rhombohedral scandium gallium aluminum oxide ScGaAl2O6 (No. 146), Sn replacing Ga, substitution level 1/4 by GGA-PBE (remark: doubtful: it includes the strain energy of another functional's geometry) => substitution energy 2.92 eV
Cd2TeSe (P-4m2), In substituting for Cd, 1 in 16 by r2SCAN+rVV10 (remark: doubtful) => substitution energy 0.83 eV
orthorhombic titanium molybdenum silicide TiMoSi (No. 46), Ge replacing Si, substitution level 1/8 by MACE-MPA-0 (machine-learned potential) => substitution energy 0.73 eV
orthorhombic intermetallic CuAl5 (No. 65), Au replacing Cu, substitution level 1/6 by MACE-MPA-0 (machine-learned potential) => substitution energy -0.40 eV
Zr2CN (P4/mmm), Sc substituting for Zr (next to 2 C and 4 N), 1 in 16 by GGA-PBEsol => substitution energy -0.09 eV
trigonal gallium aluminum nitride GaAl2N3 (No. 156), Si replacing Al (site 2 of 2), substitution level 1/8 by GGA-PBE (remark: doubtful: it includes the strain energy of another functional's geometry) => substitution energy 2.39 eV
HfZrSi2O8 (I-4m2), Al substituting for Si (site 1 of 2), 1 in 6 by GGA-PBEsol => substitution energy 2.86 eV
MgZnSSe (P3m1), Sb substituting for S (next to 4 Zn), 1 in 12 by PBE+D3(BJ) (remark: doubtful: it includes the strain energy of another functional's geometry) => substitution energy 3.25 eV
rock-salt lithium fluoride, Cd replacing Li, substitution level 1/16 by MACE-MPA-0 (machine-learned potential) => substitution energy 4.12 eV
tetragonal PbSiGe2 (No. 115), Ga replacing Si, substitution level 1/8 by r2SCAN meta-GGA (remark: doubtful: it includes the strain energy of another functional's geometry) => substitution energy -0.39 eV
rhombohedral ordered Ga0.5Al0.5P0.75Sb0.25 (No. 160), As replacing Sb, substitution level 1/4 by DFT-LDA => substitution energy -1.05 eV
Si4GeC3 (P-43m), H substituting for C, 1 in 12 by SCAN (remark: doubtful: it includes the strain energy of another functional's geometry) => substitution energy -1.05 eV
monoclinic Nb2W2CN3 (No. 6), Mn replacing W (next to 2 C and 4 N), substitution level 1/6 by GGA-PBE (remark: doubtful: it includes the strain energy of another functional's geometry) => substitution energy 0.30 eV
rhombohedral BiSbSe2Te (No. 160), Br replacing Te, substitution level 1/7 by r2SCAN+D4 (remark: doubtful: it includes the strain energy of another functional's geometry) => substitution energy -0.05 eV
triclinic ordered Ga0.5Al0.5As0.375Sb0.625 (No. 1), Sn replacing Ga (site 1 of 4), substitution level 1/8 by GGA-PBE (remark: doubtful) => substitution energy 0.69 eV
rhombohedral ordered HgS0.5Te0.5 (No. 160), Cu replacing Hg (next to 1 S and 3 Te), substitution level 1/14 by SevenNet-l3i5 (machine-learned potential) => substitution energy -0.22 eV
monoclinic GeSi2N4 (No. 6), S replacing N (site 4 of 8), substitution level 1/16 by GGA-PBE => substitution energy 4.37 eV
half-Heusler yttrium platinum antimonide, As replacing Sb, substitution level 1/8 by GGA-PBE => substitution energy 0.35 eV
monoclinic Sn2Si5Ge7 (No. 8), Al replacing Si (site 3 of 3), substitution level 1/10 by r2SCAN+SOC (remark: doubtful: it includes the strain energy of another functional's geometry) => substitution energy 0.08 eV
CuPt-ordered InGaSb2 (R3m), Pb substituting for In, 1 in 7 by vdW-DF-cx (remark: doubtful: it includes the strain energy of another functional's geometry) => substitution energy 0.72 eV
PtNiAl3 (P3m1), Mn substituting for Ni, 1 in 6 by SevenNet-0 (machine-learned potential) => substitution energy 0.95 eV
C54-titanium disilicide, Sn replacing Si, biaxial ε∥ = +2.4% on (001), doping level 1/24 by r2SCAN meta-GGA (remark: doubtful: it includes the strain energy of another functional's geometry) => substitution energy 0.99 eV
Pt2SSe2Te (Pm), N substituting for Se (site 1 of 2), 1 in 8 by PET-OMAD-S (machine-learned potential) (remark: doubtful: it includes the strain energy of another functional's geometry) => substitution energy 3.32 eV
trigonal Ga2AlP2As (No. 156), Si replacing Al, substitution level 1/4 by MACE-MPA-0 (machine-learned potential) => substitution energy 0.92 eV